Computed values

ordered Zn$_{0.5}$Cd$_{0.5}$Te (I$\bar{4}$2d, tetragonal); PBE+D3 (remark: doubtful: it includes the strain energy of another functional's geometry); energy relative to the P-4m2 structure: -10.45 meV/atom
ordered CdSe$_{0.5}$Te$_{0.5}$ (P3m1, trigonal); DFT (PBE); energy relative to the P-4m2 structure: 6.35 meV/atom
HfTiO4 (Cmmm); DFT-LDA (remark: doubtful: it includes the strain energy of another functional's geometry); energy relative to the P-4m2 structure: -42.41 meV/atom
AlTaO$_{4}$ (P2/c, monoclinic); DFT (PBEsol) (remark: doubtful: it includes the strain energy of another functional's geometry); energy relative to the P-4m2 structure: -186.2 meV/atom
HfSnO4 (P21/c); DFT (PBEsol) (remark: doubtful: it includes the strain energy of another functional's geometry); energy relative to the P-4m2 structure: -41.89 meV/atom
M-YTaO$_{4}$; vdW-DF; energy relative to the P-4m2 structure: -254.9 meV/atom
ScTaO4 (C2/c); DFT (PBE); energy relative to the P-4m2 structure: -92.78 meV/atom
ordered Hf$_{0.5}$Zr$_{0.5}$O$_{2}$ (Cmmm, orthorhombic); DFT-LDA (remark: doubtful: it includes the strain energy of another functional's geometry); energy relative to the P-4m2 structure: 60.85 meV/atom
ordered Mg$_{0.5}$Zn$_{0.5}$O (P3m1, trigonal); rigid-ion Morse (force field); energy relative to the P-4m2 structure: -21.08 meV/atom
ordered Hf$_{0.5}$Zr$_{0.5}$S$_{2}$ (P2$_{1}$/c, monoclinic); DFT-LDA (remark: doubtful: it includes the strain energy of another functional's geometry); energy relative to the P-4m2 structure: -97.18 meV/atom
Ga4Sb3Bi (Amm2); PBE+D3(BJ) (remark: doubtful: it includes the strain energy of another functional's geometry); energy relative to the P-4m2 structure: -0.14 meV/atom
YNbO$_{4}$ (P$\bar{1}$, triclinic); DFT (PBE) (remark: doubtful: it includes the strain energy of another functional's geometry); energy relative to the P-4m2 structure: -206.9 meV/atom